Simulation summary

## In3SbTe2 [Immm], at 2 GPa
rev-vdW-DF2 results
lowest optical phonon frequency at Γ (imaginary shown as negative): 40.41 cm-1

## Zn-Rh-Ni compound Zn$_4$RhNi [I4/mmm, tetragonal]
PET-OMat-S (machine-learned potential) results
lowest optical phonon frequency at Γ (imaginary shown as negative): 49.54 cm-1